α′-Ag3In (space group Pm-3m), (111) top surface, current along [10-1], single crystal with fully diffuse surfaces / r2SCAN + a Boltzmann size-effect model (remark: not checked against measurements; its bulk resistivity comes from a calculation that missed its lab check) / film resistivity ρ at t = 5 nm, T = 295 K: 14.5 uOhm cm / film resistivity ρ at t = 10 nm, T = 295 K: 10.2 uOhm cm / film resistivity ρ at t = 20 nm, T = 295 K: 7.94 uOhm cm
6R-CaSi2 (space group R-3m), (10-10) top surface, current along [-12-10], single crystal with fully diffuse surfaces / r2SCAN + a Boltzmann size-effect model (remark: not checked against measurements; its bulk resistivity comes from a calculation that missed its lab check) / film resistivity ρ at t = 5 nm, T = 295 K: 65.5 uOhm cm / film resistivity ρ at t = 10 nm, T = 295 K: 47.6 uOhm cm / film resistivity ρ at t = 20 nm, T = 295 K: 37.3 uOhm cm
Mg (space group I4/mmm), (111) top surface, current along [10-1], single crystal with fully diffuse surfaces / r2SCAN + a Boltzmann size-effect model (remark: in this method it relaxed into a higher symmetry; the lattice has imaginary phonons at 295 K in one or more functionals) / film resistivity ρ at t = 5 nm, T = 295 K: 10.2 uOhm cm / film resistivity ρ at t = 10 nm, T = 295 K: 7.01 uOhm cm / film resistivity ρ at t = 20 nm, T = 295 K: 5.21 uOhm cm
Os (space group P63/mmc), (0001) top surface, current along [11-20], single crystal with fully diffuse surfaces / r2SCAN + a Boltzmann size-effect model / film resistivity ρ at t = 5 nm, T = 295 K: 12.2 uOhm cm / film resistivity ρ at t = 10 nm, T = 295 K: 10.4 uOhm cm / film resistivity ρ at t = 20 nm, T = 295 K: 9.42 uOhm cm
Al2Zn2Ca (space group I4/mmm), (001) top surface, current along [100], single crystal with fully diffuse surfaces / r2SCAN + a Boltzmann size-effect model (remark: not checked against measurements; its bulk resistivity comes from a calculation that missed its lab check) / film resistivity ρ at t = 5 nm, T = 295 K: 14.4 uOhm cm / film resistivity ρ at t = 10 nm, T = 295 K: 11.2 uOhm cm / film resistivity ρ at t = 20 nm, T = 295 K: 9.44 uOhm cm
NiAs-type SnCu, (0001) top surface, current in that plane and perpendicular to [11-20], single crystal with fully diffuse surfaces / r2SCAN + a Boltzmann size-effect model (remark: not checked against measurements; its bulk resistivity comes from a calculation that missed its lab check) / film resistivity ρ at t = 5 nm, T = 295 K: 16.1 uOhm cm / film resistivity ρ at t = 10 nm, T = 295 K: 10.9 uOhm cm / film resistivity ρ at t = 20 nm, T = 295 K: 8.04 uOhm cm
D022 VAl3, averaged over orientations, single crystal with fully diffuse surfaces, D022 structure / RPBE + a Boltzmann size-effect model (remark: not checked against measurements; its bulk resistivity comes from a calculation that missed its lab check) / film resistivity ρ at t = 5 nm, T = 295 K: 119 uOhm cm / film resistivity ρ at t = 10 nm, T = 295 K: 83.0 uOhm cm / film resistivity ρ at t = 20 nm, T = 295 K: 62.0 uOhm cm / film resistivity ρ at t = 50 nm, T = 295 K: 47.5 uOhm cm
half-Heusler BiNiMg, (001) top surface, current along [110], single crystal with fully diffuse surfaces / r2SCAN + a Boltzmann size-effect model (remark: not checked against measurements; its bulk resistivity comes from a calculation that missed its lab check) / film resistivity ρ at t = 5 nm, T = 295 K: 20.6 uOhm cm / film resistivity ρ at t = 10 nm, T = 295 K: 15.6 uOhm cm / film resistivity ρ at t = 20 nm, T = 295 K: 12.7 uOhm cm